Calculated properties

r²SCAN gives As incorporated on the Co sublattice in L12 VCo$_3$ (1 in 24) a DOS near E$_F$ (about ±0.4 eV) of 0.766 states/eV per atom.
rVV10 predicts that Au incorporated on the Pt sublattice in Zr$_4$PtCu (P4/mmm) (1 in 4) has a DOS near E$_F$ (about ±0.4 eV) of 0.739 states/eV per atom.